{"formula": "bare Ru(0001)", "case": "reaction MoCl5 → MoCl4* + Cl* at a full inhibitor layer of butylphosphonic acid (bound by BuPO3H2 → PC4H10O3* + ½ H2; 5.7 per nm²), less one molecule per cell,, 1.57 nm² cell, gas at 10 Pa", "xc": "transition-state theory on r2SCAN+rVV10", "remark": "not checked against measurements; an inhibitor lifts off the surface, over an unknown barrier; each molecule is taken to wait as the bound ion; from a constrained structure, not a true saddle; includes a rearrangement of the surface; other bonds change too; the adsorbed precursor is ionized, so this holds only at about one per cell; the inhibitors move aside, over an unknown barrier; the reference layer relaxed to a lower form; the top may be a constrained point on the way into the layer; with estimated vibrations", "log10(ν / s⁻¹) of the reaction out of the adsorbed state at 400 °C": 11.8}
{"formula": "amorphous HfO₂ with 6.7 OH/nm²", "case": "reaction O-H* + Hf(NMe2)4 → O-Hf(NMe2)3* + HNMe2 (Hf(NMe2)4 = tetrakis(dimethylamido)hafnium) at a full inhibitor layer of imidazole (bound by imidazole + OH* → C3H3N2* + H2O; 3.3 per nm²), in-plane cell area 1.19 nm², pressure of the gas 10 Pa", "xc": "transition-state theory on r2SCAN+rVV10", "remark": "not checked against measurements; one patch of a glass that a learned potential made; with estimated vibrations", "log10(ν / s⁻¹) of the reaction out of the adsorbed state at 250 °C": 13.1, "log10 of the reverse rate constant in s⁻¹ at 250 °C": 11.4, "log10 of the reaction probability at 250 °C": 0.0}
{"formula": "pristine Cu(111)", "case": "reaction [C4H9S]* + Ru(tmm)(CO)3 → [C4H9S]Ru(tmm)(CO)2* + CO (Ru(tmm)(CO)3 = tricarbonyl(trimethylenemethane)ruthenium) at a full inhibitor layer of butanethiol (bound by BuSH → C4H9S* + ½ H2; 6.1 per nm²), in-plane cell area 1.48 nm², pressure of the gas 10 Pa", "xc": "transition-state theory on r2SCAN+rVV10", "remark": "not checked against measurements; from a constrained structure, not a true saddle; with estimated vibrations", "log10(ν / s⁻¹) of the reaction out of the adsorbed state at 250 °C": 12.6, "log10(k/s⁻¹) from the adsorbed state at 250 °C": -59.9}
{"formula": "amorphous SiO₂ with 4.1 OH/nm²", "case": "reaction O-[C3H9Si]* + Cu(dmap)2 → O-Cu(dmap)* + [C3H9Si]dmap (Cu(dmap)2 = bis(1-dimethylamino-2-propoxo)copper) at a full inhibitor layer of (dimethylamino)trimethylsilane (bound by SiMe3(NMe2) + H* → SiC3H9* + C2H7N; 2.8 per nm²), in-plane cell area 1.45 nm², pressure of the gas 10 Pa", "xc": "transition-state theory on r2SCAN+rVV10", "remark": "not checked against measurements; an unconfirmed saddle; crowded by its periodic images; one patch of a glass that a learned potential made; the slab has a lower form; with estimated vibrations", "log10(ν / s⁻¹) of the reaction out of the adsorbed state at 250 °C": 9.9, "log10(k/s⁻¹) from the adsorbed state at 250 °C": -13.4}